First-principles data

Crystal & Space group & Case & Functional & Result \\
\hline
InGa$_7$N$_8$ & P3m1 & - & HSE06 hybrid DFT & formation energy -0.41 eV per atom \\
Li$_4$CoGa$_2$ & R$\bar{3}$m & - & r2SCAN meta-GGA & density 3.83 g/cm³; energy above competing phases 118 meV/atom; cohesive energy 2.55 eV/atom; states at Fermi level 0.35 per eV per atom \\
Au$_3$In$_2$Ga & Cmcm & - & r2SCAN meta-GGA & bulk modulus 89 GPa \\
KNaZnIn$_2$O$_5$ & P3m1 & wavelength: 248, thickness: 2000, diameter: 50, bias: 3, gap: HSE06, bands: semilocal & a photodiode's simulation (drift-diffusion, with HSE06's gap and AMSET on r2SCAN's bands) & photodiode bandwidth 6.96 GHz; quantum efficiency at 248 nm 100 %; bandwidth-efficiency product 6.96 GHz; saturation current density 369.3 A/cm² \\
CsBiUO6 & Imma & temperature: 900, bands: hse06, carriers: electrons, doping: 19 & r2SCAN's bands fitted to HSE06's (with spin-orbit coupling) & band gap of the bands used, in HSE06 with spin-orbit coupling 2.20 eV \\
HfTi2Nb4Mo & R-3m & - & DFT (PBEsol) & magnetic moment 0.00 μB per atom \\
SrWO$_4$(010) & P2$_1$/c & - & r2SCAN meta-GGA & surface energy 0.40 J/m² \\
Y$_2$ThGe$_4$Si$_8$O$_4$(01$\bar{1}$2) & R$\bar{3}$m & - & r2SCAN meta-GGA & surface energy 1.34 J/m² \\